r2SCAN+rVV10 predicts that tetragonal Ba₂ClKS₄Sn (No. 140) has a volume of 28.9 Å³/atom.

HSE06 gives tetragonal ordered Cd₀.₅Zn₀.₅O (No. 122) a volume of 13.9 Å³/atom.

r2SCAN+rVV10 gives trigonal I₂In₂MgTe₃ (No. 156) a mean electron effective mass of 0.55 m_e.

r2SCAN gives Ba2CaWO6 (Fm-3m) a mean electron effective mass of 0.88 m_e.